DFT results

rutile germanium(IV) oxide (#136), C interstitial / r2SCAN / r_min(C–O), charge state q = +4: 1.29 angstrom / r_min(C–O), charge state q = +2: 1.42 angstrom / r_min(C–O), charge state q = 0: 1.22 angstrom
bixbyite diindium trioxide (#206), C atom occupying an In lattice site, on the 24d site with 6 O neighbours at a mean 2.19 Å / r2SCAN / r_min(C–O), charge state q = +1: 1.29 angstrom / off-centre displacement of the C atom at charge +1: 1.14 angstrom
tungstia (WO3) (#14), C interstitial / r2SCAN / r_min(C–O), charge state q = +4: 1.28 angstrom
corundum-type gallium sesquioxide, C interstitial / HSE06 (remark: this charge state isn't settled) / r_min(C–O), charge state q = +4: 1.29 angstrom / r_min(C–O), charge state q = +2: 1.43 angstrom / r_min(C–O), charge state q = -1: 1.33 angstrom / r_min(C–O), charge state q = -2: 1.42 angstrom